DFT results

At the r2SCAN level, CdPbSeTe (R3m) (-0.8% uniaxial strain along [0001]) shows an average transverse strain of 0.262 %. According to PBE+D3(BJ), Sn<sub>3</sub>TiS<sub>4</sub>Se<sub>4</sub> (P3m1) (+2% uniaxial strain along [0001]) has an average transverse strain of -0.163 %. According to PBEsol, B<sub>2</sub>AsSb (R3m) (-1% uniaxial strain along [0001]) has an average transverse strain of 0.129 %. At the PBE+D3(BJ) level, SnVS<sub>3</sub>Se (P3m1) (-2.4% uniaxial strain along [1-100]) shows an average transverse strain of 0.749 %. At the PBE level, PbBaOS (R3m) (+2% uniaxial strain along [0001]) shows an average transverse strain of -0.496 %. According to PBE+D3(BJ), W2S3Se (P3m1) (+1% uniaxial strain along [11-20]) has an average transverse strain of -0.168 %. According to r2SCAN, AlTa<sub>3</sub>C<sub>2</sub> MAX phase (+2% uniaxial strain along [0001]) has an average transverse strain of -0.430 %. At the PBEsol level, GaCuS<sub>2</sub> (P4/mmm) (+3% uniaxial strain along [001]) shows an average transverse strain of -0.690 %. At the PBEsol level, Ge<sub>3</sub>Si (P3m1) (+2.4% uniaxial strain along [11-20]) shows an average transverse strain of -0.500 %. According to r2SCAN, ZnHgS<sub>2</sub> (P6<sub>3</sub>mc) (+2.4% uniaxial strain along [11-20]) has an average transverse strain of -0.793 %. At the PBE level, Ge<sub>7</sub>Si<sub>3</sub> (R3m) (+4.5% uniaxial strain along [0001]) shows an average transverse strain of -0.550 %. At the PBEsol level, Ru<sub>2</sub>NbTi (P4/mmm) (-0.75% uniaxial strain along [110]) shows an average transverse strain of 0.263 %. According to PBEsol, NiPtK<sub>4</sub>H<sub>4</sub> (P4/mmm) (-1% uniaxial strain along [110]) has an average transverse strain of 0.168 %. According to PBE, PdIr<sub>2</sub> (I4/mmm) (-1.5% uniaxial strain along [001]) has an average transverse strain of 0.489 %. At the PBE level, NbAsO<sub>5</sub> (P4/nmm) (+1% uniaxial strain along [110]) shows an average transverse strain of -0.401 %. According to PBEsol, NbRu (P4/mmm) (+0.5% uniaxial strain along [110]) has an average transverse strain of -0.192 %.